## m-hafnium oxide, Ni incorporated on the Hf sublattice, charge +1, spin 1/2, about C1 symmetry, nucleus: O with 3 Hf at 2.04 to 2.17 Å, 2.79 Å from the atom with the most spin
HSE06 results
remark: a lower, rearranged state exists; the ground state is unsure
¹⁷O principal hyperfine coupling constant (smallest in magnitude): -0.86 MHz
¹⁷O HFC principal value A<sub>ii</sub> (second largest in magnitude): -1.14 MHz
oxygen-17 hyperfine interaction tensor eigenvalue farthest from zero: -18.5 MHz
core spin-polarisation contribution to A<sub>iso</sub>(¹⁷O): 4.75 MHz

## bare, unpassivated (10-10) AlN, N atom (bonded to 2 C and Si, and to Al of the surface) of intact adsorbed SiMe3(NMe2), adsorption density 1.08 nm⁻²
HSE06 ΔSCF on r2SCAN+rVV10 geometries results
remark: its lab check passed, but had no case like this; at best metastable, as a reacted form is lower
N 1s binding energy (referenced to the vacuum level of the adsorbate-free surface, calibrated to one measured line): 404.85 eV
N 1s BE shift from the substrate signal: 3.73 eV

## amorphous phase of InGaZnO<sub>4</sub> (270 K/ps quench), O atom (bonded to 1 In, 1 Ga and 1 Zn; 2.71 Å from the defect) at interstitial H (charge +1; as a hydroxyl; nearest metals Ga at 2.4 Å, In at 2.6 Å, In at 2.8 Å, Zn at 2.9 Å and Ga at 3.1 Å)
HSE06 on r2SCAN geometries results
remark: such values missed their lab check; a learned potential made the glass
NQCC C_Q for ¹⁷O: 6.06 MHz

## [Ti(H<sub>3</sub>SiO<sub>4</sub>)(OH)(H<sub>2</sub>O)<sub>4</sub>]²⁺ + H<sub>4</sub>SiO<sub>4</sub> ⇌ [Ti(H<sub>3</sub>SiO<sub>4</sub>)<sub>2</sub>(H<sub>2</sub>O)<sub>4</sub>]²⁺ + H<sub>2</sub>O in water, ligand, in any protonation state: silicate
LC-ωPBE-D3(BJ)/SMD//B3LYP-D4 with no outer waters results
remark: not checked against measurements, and ωB97M-V/SMD's mean absolute error on binding constants is 8.1 log units
log K at 25 °C: 0.2

## the Ir vacancy on fcc Ir(210), in a larger cell of 180 sites, ideal cut
RPBE results
remark: the same calculation in r2SCAN missed its lab check on pure metals' adatoms; this ideal face wouldn't be stable in equilibrium
migration barrier parallel to [001]: 1.28 eV
migration energy barrier transverse to [001]: 1.32 eV

## pair of neutral O and Cr atoms in vacuum, lowest state found, referenced to the free atoms
scalar-relativistic CCSD(T) results
remark: not checked against measurements
interatomic potential energy U(r) at r = 0.4 Å: 816.2 eV
interatomic potential energy U(r) at r = 0.45 Å: 591.2 eV
interatomic potential energy U(r) at r = 0.5 Å: 426.6 eV
interatomic potential energy U(r) at r = 0.6 Å: 220.4 eV
interatomic potential energy U(r) at r = 0.7 Å: 116.5 eV
interatomic potential energy U(r) at r = 0.8 Å: 63.66 eV

## OH-terminated α-cristobalite SiO<sub>2</sub>(101) with 4.9 single Si-OH groups per nm², band of the O-H stretch of OH bonded to Si (the higher in wavenumber of 2 such; one mode per cell) at the reacting site before the step O-SiH2I* + H2O → O-SiH2(OH)* + HI (earlier: SiH2I2 binds at O-H and loses I as HI), 1.6 nm² supercell
PBEsol results
remark: not checked against measurements; rough, from few k-points
IR intensity per cell summed over both in-plane directions: 1.8 km/mol

## fluorinated anatase TiO<sub>2</sub>(101) (10.3 F nm⁻²), reaction TiCl2* + 2 F* → Ti vacancy + TiF2Cl2(g) at a top Ti atom (originally bonded to 4 O and 2 F), surface unit cell of 1.16 nm²
RPBE//r2SCAN+rVV10 results
remark: not checked against measurements; a state may be metastable
desorption energy of the etching product: 0.80 eV

## SiC (P63mc), single Shockley stacking fault (3,1) on (0001), 4H polytype, Zhdanov numbers counted towards the Si face, under 2% tensile biaxial strain in the plane
HSE06 on r2SCAN geometries results
remark: not checked against measurements
fault energy per unit area: 13.6 mJ/m²

## atomic Cl adsorbed on bare diamond(100), with symmetric dimers (2×1), coverage 0.99 per nm²
HSE06-D3//r2SCAN+rVV10 results
remark: the same calculation in r2SCAN+rVV10 missed its lab check
E<sub>slab</sub>+ads − E<sub>slab</sub> − E<sub>ads</sub>,free: -3.24 eV
adsorption energy relative to ½ Cl<sub>2</sub>: -1.92 eV

## niobium trialuminide (Al<sub>3</sub>Nb) (I4/mmm), tI8 (D0_22) structure, exact stoichiometry
RPBE + transition-state theory with r2SCAN vibrations results
remark: the same calculation in r2SCAN missed its lab check on diffusion in compounds; leaves out a mechanism that could be faster; a lower path may exist
E<sub>a</sub> of Al net-transport diffusivity (not tracer) at 300 °C, ⊥ c: 2.65 eV
log10[D_Al (cm² s⁻¹)] for net mass transport, not tracer diffusion, at 100 °C, ⊥ c: -36.8
log10[D_Al (cm² s⁻¹)] for net mass transport, not tracer diffusion, at 300 °C, ⊥ c: -24.3
log10[D_Al (cm² s⁻¹)] for net mass transport, not tracer diffusion, at 400 °C, ⊥ c: -20.9

## gas-phase EI fragmentation HfS<sub>2</sub> + e⁻ → [HfS]⁺ + S + 2e⁻
ωB97M-V//ωB97X-D3(BJ) results
remark: not checked against measurements
E<sub>th</sub> (thermochemical, 0 K): 12.17 eV

## CH<sub>3</sub> on Mo(111)
rev-vdW-DF2 results
remark: this method missed its lab check on binding energies
adsorption free energy in the harmonic approximation at 200 °C and 10 Pa: -1.24 eV
adsorption free energy in the harmonic approximation at 300 °C and 10 Pa: -0.99 eV
adsorption free energy in the harmonic approximation at 400 °C and 10 Pa: -0.76 eV

## tetragonal (P42/nmc) HfO<sub>2</sub> co-doped with Gd on 12.5% and Si on 6.25% of the cation sites, with compensating vacancies on 3.12% of the O sites, relaxed lattice parameters and positions (zero stress), one Hf<sub>26</sub>Gd<sub>4</sub>Si<sub>2</sub>O<sub>62</sub> SQS, no configurational averaging
r2SCAN+rVV10 results
remark: the tetragonal cell is distorted, and is tetragonal only on average
Q<sub>Bader</sub>(Gd), mean: 2.21 e
Q<sub>Bader</sub>(Hf), mean: 2.73 e
Q<sub>Bader</sub>(Si), mean: 3.31 e
Q<sub>Bader</sub>(O), mean: -1.40 e

## diamond cubic silicon, interstitial Zn
r2SCAN with HSE06 band edges results
remark: a lower state may be missing; a further charge may be stable; a charge may not be stable
highest stable charge q: 2 e

## gas-phase reaction SiI3CH2CHCH2 → SiI2CH2CHCH2 + I
r2SCAN+rVV10//PBE0-D3(BJ) results
remark: not checked against measurements
molar reaction enthalpy at 298 K: 278.9 kJ mol⁻¹

## clean W(100) surface, one impact of a neutral 15 eV He atom, normally incident, aimed 1.18 Å from one top-layer W atom and 1.79 Å from another, substrate temperature 0 K, depths relative to the highest substrate atom, negative above it
r2SCAN molecular dynamics results
remark: one trajectory, not a mean
slab KE at t = 95.6 fs: 0.44 eV

## gaseous Se(OH)(OiPr), name: hydroxo(isopropoxo)selenium
ωB97X-D3(BJ) results
minimum Se–O distance between central atom and ligand: 1.767 angstrom
longest Se(center)–O(ligand) distance: 1.785 angstrom
angle subtended at Se by two O atoms: 100 °

## antipolar Pbca-Hf<sub>0.5</sub>Zr<sub>0.5</sub>O<sub>2</sub> with 3.12% of the host cations replaced by silicon, relaxed lattice parameters and positions (zero stress), one Zr<sub>16</sub>Hf<sub>15</sub>SiO<sub>64</sub> SQS, no configurational averaging
r2SCAN+rVV10 results
ECN of Si: 4.7
d<sub>mean</sub>(Si), bond length: 1.768 angstrom
ECN of Hf: 6.8
d<sub>mean</sub>(Hf), bond length: 2.133 angstrom
ECN of Zr: 6.8
d<sub>mean</sub>(Zr), bond length: 2.145 angstrom

## zinc-blende SiGe (F-43m), interstitial Co, an ordered alloy, net spin 2 μB at charge +1 and 3 μB at charge 0
HSE06 results
ΔQ (+1/0): 0.31 amu^½ Å
largest atomic displacement between the +1 and 0 charge states: 0.01 angstrom

## dissociation of adsorbed RuH(PF<sub>3</sub>) into adsorbed Ru(PF<sub>3</sub>) and H on Ru(0001)
optB88-vdW//rev-vdW-DF2 results
remark: the same calculation in rev-vdW-DF2 missed its lab check; a bond is so stretched that an adsorbate may be little more than its pieces; a ligand is bound by another atom than usual
E<sub>TS</sub> − E<sub>IS</sub>, with the adsorbed reactant as initial state: 0.19 eV

## hydrolysis of the Si–H bond of the silicon cluster model SiH(SiH<sub>3</sub>)<sub>2</sub>-H in water, microsolvated by 2 additional waters, in pure water, direct adduct-free channel
ωB97M-V/SMD//B3LYP-D4 results
remark: this method missed its lab check
electronic energy of the pre-reaction complex with respect to the separated reactants: -18.5 kJ mol⁻¹
electronic energy of the transition state relative to the separated reactants (Si-O forms, Si-H breaks and 3 H transfers): 100.2 kJ/mol
electronic energy of the exit-channel complex relative to the separated-reactant asymptote: -49.6 kJ mol⁻¹

## gaseous LaMe3, name: trimethyllanthanum
ωB97M-V//ωB97X-D3(BJ) results
La-centred 6s character of the orbital holding the additional electron in the structurally relaxed anion: 42 %
La-centred 5d character of the orbital holding the additional electron in the structurally relaxed anion: 26 %
proportion of the additional electron's orbital in the relaxed negative ion not described by the free atoms' occupied shells: 28 %
RMS radius of the excess-electron orbital in the relaxed anion: 3.1 angstrom

## In-Ga-Zn oxide (amorphous, 1:2:1 metal atomic ratio), O atom (bonded to 1 In, 1 Ga and 1 Zn at 1.83 to 2.16 Å), non-defective cell, melt-quench realization 2
r²SCAN results
remark: such values missed their lab check; a learned potential made the glass
NQCC C_Q for ¹⁷O: 4.47 MHz
η<sub>Q</sub>: 0.84

## fcc Cu(100) with 7.8 Ti atoms per nm², deposited at random and annealed, mean of 2 samples, 102 Å² surface cell
r2SCAN + Boltzmann transport results
remark: this method missed its lab check; the added atoms have clustered
degree of diffuse electron scattering, 1 - p (0 when purely specular): 1.012
(ρ − ρ<sub>bulk</sub>)·d per surface of a thick film: 11.56 μΩ cm nm

## gas-phase reaction HfI4 + NH3 → HfI3(NH2) + HI
r2SCAN-D4//PBE0-D3(BJ) results
remark: not checked against measurements
enthalpy change of the reaction at 298 K: 58.3 kJ mol⁻¹

## SiO2 on the polar faces of 4H-SiC, added N atom (bonded to 3 Si at 1.78 to 1.79 Å; 4.0 Å into the 4H-SiC from the interface at the Si face (0001) of 4H-SiC) at a C vacancy with 3 N in place of 3 Si beside it (charge +3; 3.7 Å into the 4H-SiC from the interface at the Si face (0001) of 4H-SiC) in a stack
PBEsol ΔSCF on HSE06 geometries results
remark: atoms' shifts narrowly missed their lab check; one small model of the interface; includes a wider rearrangement of the stack; atoms move off their sites
N 1s XPS peak position in binding energy (4H-SiC VBM at zero, calibrated to one measured peak): 397.46 eV

## TiN(111) with θ(O) = 1 at the next N sites and θ(H) = 1/3 on top of the O, reaction O-H* + Hf(NO3)4 → O-Hf(NO3)3* + HNO3, 0.93 nm² surface unit cell
r2SCAN+rVV10 results
interatomic distance across the newly formed Hf–O bond in the relaxed product: 2.23 angstrom

## Al-site vacancy at the Al/Au-terminated (10-1) facet of AuAl (P21/m), most stable ideal bulk termination, β = 92° cell setting
RPBE results
remark: not checked against measurements; a lower form of the defect may exist; may depend on the cell's size; this ideal face wouldn't be stable in equilibrium
ΔE<sub>f</sub>^eff vs. stoichiometric bulk at 300 °C: 0.58 eV

## gas-phase reaction CoH(PF3)4 → CoH(PF3)3 + PF3
r2SCAN-D4//PBE0-D3(BJ) results
remark: the same calculation in ωB97M-V missed its lab check
molar reaction enthalpy at 298 K: 216.3 kJ mol⁻¹

## polar orthorhombic (Pca21) ZrO2 with Si on 6.25% of the cation sites, with the dopants filling adjacent cation planes in turn, normal to the polar phase's c axis, stress-free, Zr30Si2O64 cell
r2SCAN+rVV10 results
Q<sub>Bader</sub>(Si), mean: 3.30 e
Q<sub>Bader</sub>(Zr), mean: 2.69 e
Q<sub>Bader</sub>(O), mean: -1.36 e

## a shorted capacitor of tetragonal (P4mm) BaTiO3 (001) between Ir(001) electrodes, 16 cation planes thick, ending in TiO2 below and BaO above, fcc Ir strained to fit the film, abrupt single-domain model, polarized away from the top interface, at the interface that the polarization points toward
r2SCAN+rVV10 results
remark: not checked against measurements
distance between the film's outermost cation plane and the first electrode plane: 1.94 angstrom
intralayer buckling of the electrode's 1st layer: 0.01 angstrom
area-normalized Bader charge of the adjacent half-electrode: 0.30 e/nm²
average Bader charge of the film's outermost O atoms: -1.16 e
maximum height of the film's O atoms above its outermost cation plane: -0.11 angstrom